Calculated properties

compound	space group	system	expt.	functional	remark	result
CaMnF$_2$I$_2$	R$\bar{3}$m	-	-	GGA-PBE	-	largest single-site spin moment (m$_{max}$) 4.439 μB; hole effective mass (harmonic mean over directions) 1.804 mₑ
TaMoS$_4$	P$\bar{6}$m2	-	-	DFT-LDA	-	V/N 17.4 Å^3/atom
Sr$_2$ZrNbO$_6$	P4/mmm	-	-	GGA-PBEsol	-	density ρ 5.612 g cm⁻³; average nearest-neighbor distance ⟨d$_{NN}$⟩ 2.187 Å; cell parameter a 4.068 Å; length of lattice vector c 8.141 Å; Nb-site bond length averaged over the 6 nearest neighbours 2.020 Å
Sr$_2$YSbO$_6$	Fm$\bar{3}$m	-	-	r2SCAN meta-GGA	doubtful	hole effective mass (harmonic mean over directions) 1.335 mₑ
InNbC2	P63mc	-	-	PET-OMAD-S (machine-learned potential)	-	elastic stiffness coefficient c$_{44}$ 38.48 GPa; ν$_H$ 0.370; polycrystalline longitudinal sound velocity 5.568 km s⁻¹; polycrystalline transverse sound velocity 2.527 km s⁻¹; Debye temperature from elastic constants 343.3 K
Au$_2$O$_3$	Fdd2	-	-	r2SCAN meta-GGA	-	theoretical band gap 1.26 eV
CdRuPBi	R3m	-	-	GGA-PBE	-	E$_{form}$ 0.04 eV atom⁻¹
Li2Sr2Mg2O5	P-3m1	-	-	GGA-PBE	-	density ρ 3.979 g cm⁻³; average nearest-neighbor distance ⟨d$_{NN}$⟩ 2.227 Å; cell parameter a 3.343 Å; length of lattice vector c 13.70 Å; Sr-site bond length averaged over the 6 nearest neighbours 2.499 Å
CdHfO$_3$	Cm	-	-	SevenNet-0 (machine-learned potential)	-	E$_{form}$ -2.46 eV atom⁻¹
ordered Hf$_{0.5}$Zr$_{0.5}$O$_2$	P2$_1$/c	-	-	GGA-PBEsol	without LO-TO splitting	highest Γ-point phonon frequency 784 1/cm
NiBN$_2$	P$\bar{6}$m2	-	-	DFT-LDA	-	electronic DOS in a window of about ±0.2 eV centered on the Fermi energy 0.433 states/eV per atom
NaYF$_4$	R$\bar{3}$m	on the lattice of NaInF4	-	HSE06@PBE	-	theoretical band gap 9.54 eV
RuW$_7$	Im$\bar{3}$m	-1.6% uniaxial strain along [111]	-	GGA-PBE	-	theoretical band gap 0.00 eV
HfN	P$\bar{6}$m2	-	HfN (B1, Fm-3m): formation enthalpy = -88.2 kcal/mol (298 K)	GGA-PBE	-	E$_{form}$ -1.32 eV atom⁻¹
hexagonal-diamond Ge	P6$_3$/mmc	-0.75% uniaxial strain along [11-20]	-	Tersoff (force field)	-	lowest q = 0 optical phonon frequency ν$_{opt}$ (minus sign if imaginary) 111.3 1/cm
ordered InSe$_{0.25}$S$_{0.75}$	P3m1	-	-	DFT-LDA	-	theoretical band gap 0.42 eV